DFT results

amorphous 1:4:1 indium-gallium-zinc oxide, O atom (bonded to 1 In, 1 Ga and 1 Zn; 3.09 Å from the defect) at an O vacancy holding one H (charge +1; as H on metal; the missing O was bonded to 2 Ga and 1 Zn; nearest metals Zn at 1.6 Å, Ga at 1.7 Å, Ga at 3.1 Å, Ga at 3.1 Å and Ga at 3.3 Å)
functional: r2SCAN meta-GGA
remark: not checked against measurements; a learned potential made the glass; without the cell's charged background, about 0.2 eV higher per unit of positive charge; with the core hole its sign may differ
initial-state O 1s core-level shift (CLS) from the mean O binding energy in the defect-free film: -0.14 eV
ΔEB(O 1s, initial state) with respect to the same site in the defect-free cell: -0.05 eV

amorphous 2:3:1 indium-gallium-zinc oxide, O atom (bonded to 1 In, 1 Ga and 1 Zn; 2.86 Å from the defect) at an O vacancy holding one H (charge -1; as H on metal; the missing O was bonded to 2 In, 1 Ga and 1 Zn; nearest metals In at 2.1 Å, Zn at 2.1 Å, Ga at 2.3 Å, In at 2.9 Å and Ga at 3.4 Å)
functional: r2SCAN meta-GGA
remark: not checked against measurements; a learned potential made the glass; it may ionize in a larger cell; metals trap two of the electrons, and in HSE06 such forms are almost never as stable as charge +1; without the cell's charged background, about 0.2 eV higher per unit of positive charge; with the core hole its sign may differ
initial-state O 1s core-level shift (CLS) from the mean O binding energy in the defect-free film: -0.03 eV
ΔEB(O 1s, initial state) with respect to the same site in the defect-free cell: 0.39 eV

InGaZnO₄ in the amorphous state, O atom (bonded to 1 In, 1 Ga and 1 Zn; 3.98 Å from the defect) at an O vacancy with one H 4.0 Å away (charge -1; as H on metal; the missing O was bonded to 1 In, 1 Ga and 1 Zn; the metals nearest to the vacant site are Ga at 1.4 Å, In at 1.7 Å, Zn at 2.2 Å, Zn at 3.3 Å and In at 3.5 Å)
functional: r2SCAN meta-GGA
remark: not checked against measurements; a learned potential made the glass; metals trap two of the electrons, and in HSE06 such forms are almost never as stable as charge +1; without the cell's charged background, about 0.2 eV higher per unit of positive charge; with the core hole its sign may differ
initial-state O 1s core-level shift (CLS) from the mean O binding energy in the defect-free film: -0.26 eV
ΔEB(O 1s, initial state) with respect to the same site in the defect-free cell: 0.06 eV

amorphous Ga-Zn oxide (Ga:Zn = 2:1), O atom (bonded to 1 Ga and 2 Zn; 2.50 Å from the defect) at interstitial H (charge -1; as H on metal; nearest metals Ga at 1.7 Å, Zn at 1.8 Å, Ga at 2.2 Å, Zn at 3.0 Å and Ga at 3.1 Å)
functional: r2SCAN meta-GGA
remark: not checked against measurements; a learned potential made the glass; usually not the lowest form at this charge; without the cell's charged background, about 0.2 eV higher per unit of positive charge; with the core hole its sign may differ
initial-state O 1s core-level shift (CLS) from the mean O binding energy in the defect-free film: -0.72 eV
ΔEB(O 1s, initial state) with respect to the same site in the defect-free cell: -0.41 eV